Computed values

α-alumina (#167), ruthenium in an interstitial position, charge +3, spin 1/2, about C1 symmetry, nucleus: Al with 6 O at 1.80 to 2.12 Å, 3.49 Å from the atom with the most spin by PBEsol on HSE06 geometries (remark: the isotropic part lacks core polarization) => isotropic ²⁷Al hyperfine coupling a 9.25 MHz, axial ²⁷Al hyperfine coupling b (A∥ = a + 2b) 1.13 MHz
w-aluminum nitride, complex formed by calcium substituting for aluminum and hafnium substituting for aluminum, charge +1, spin 1/2, about C1 symmetry, nucleus: Al with 4 N at 1.85 to 1.90 Å, 1.9 Å from the atom with the most spin, the lower in isotropic coupling's size of 2 such by r²SCAN on HSE06 geometries (remark: the isotropic part lacks core polarization) => isotropic ²⁷Al hyperfine coupling a -25.4 MHz, axial ²⁷Al hyperfine coupling b (A∥ = a + 2b) 0.50 MHz